crystal; case; theory; remark; anharmonic wavenumber (Morse estimate) [cm-1]
hydroxylated α-Al2O3(0001) with a bridging OH density of 15.3 nm⁻²; "band of the O-H stretch of hydrogen-bonded OH bonded to two Al (the 3rd highest in wavenumber of 4 such; one mode per cell) at the reacting site before the step O-H* + O-MoF5* → (O)2MoF4* + HF (earlier: MoF6 binds at O-H and loses F as HF), cell area 1.4 nm²"; r²SCAN+rVV10; "such values missed their lab check in r2SCAN+rVV10; rough for a hydrogen-bonded group"; 3460
(101)-oriented alpha-cristobalite SiO2 with 4.9 Q3 Si-OH surface sites per nm²; "band of the O-H stretch of weakly hydrogen-bonded OH bonded to Si (the higher in wavenumber of 2 such; one mode per cell) at the reacting site after the step Hf-O-H* + HfCl4 → Hf-O-HfCl3* + HCl (earlier: HfCl4 binds at O-H and loses Cl as HCl, then H2O replaces the grafted group's Cl with OH, releasing HCl (three times)), cell area 1.6 nm²"; r²SCAN+rVV10; "such values missed their lab check in r2SCAN+rVV10; the product may have lower forms; rough for a hydrogen-bonded group"; 3497
β-Si3N4(0001) with 6.0 NH2 and 6.0 NH per nm²; band of the antisymmetric N-H stretch of weakly hydrogen-bonded NH2 bonded to Si (2 modes per cell) at the reacting site before the step N-H* + SiMe3Cl → N-SiMe3* + HCl, 1.5 nm² cell; r²SCAN+rVV10; "such values missed their lab check in r2SCAN+rVV10; rough for a hydrogen-bonded group"; 3441